Computed values

Compound; Space group; Case; Functional; Remark; Formation energy E_f [eV]
In₆PAs₅; C222, No. 21; neutral P(In) (next to 3 As and 1 P), 24-atom cell, from the pure elements; PBE+D3; doubtful: it includes the strain energy of another functional's geometry; 1.7
LaHg₂; P6/mmm, No. 191; neutral Vac(La), under -1% of biaxial strain in the (0001) plane, 36-atom cell, La-rich; PBEsol; doubtful; 2.3
Cd₂SSe; P3m1, No. 156; neutral Cuᵢ, 36-atom cell, from the pure elements; PET-OMat-S (machine-learned potential); -; 1.3
Mg₂GeSiO₆; R3, No. 146; neutral Vac(Ge), 40-atom cell, from the pure elements; MACE-MPA-0+D3(BJ) (machine-learned potential); -; 11.2
2H-molybdenum disulfide; -; neutral Vac(Mo), 24-atom cell, S-rich; SevenNet-0+D3(BJ) (machine-learned potential); -; 2.8
zinc silicon nitride; R3̄m, No. 166; neutral Vac(N), 28-atom cell, from the pure elements; PBEsol; -; 3.8
Ga₃AlO₆; R3, No. 146; neutral Ga(Al), 40-atom cell, from the pure elements; SevenNet-0 (machine-learned potential); -; 3.0
Mg₂TiGeO₆; R3, No. 146; neutral Ti(Mg) (site 1 of 2), 40-atom cell, from the pure elements; PBEsol; -; 0.9